First-principles data

Cs2Mg2SnTe4 (C2/m) by HSE06 hybrid DFT (remark: without LO-TO splitting) => top optical phonon 288 cm⁻¹
Al4As3Bi (Amm2), constrained to the Ga4As3Bi lattice by PET-OMAD-S (machine-learned potential) (remark: without LO-TO splitting) => top optical phonon 355 cm⁻¹